Simulation summary

We ran r2SCAN meta-GGA on the (100) face of GaTaF6 (Fm-3m) (F termination above GaTaF4) and found that its outer atoms move out from slab middle (F) is -0.36 Å.
We ran r²SCAN with HSE06 band edges on Al on Be's site in Cu2BeSnS4 (I-42m) (remark: further charges may be stable) and found that its transition level above valence band (+1/0) is 1.13 eV and its transition level below conduction band (+1/0) is 0.03 eV.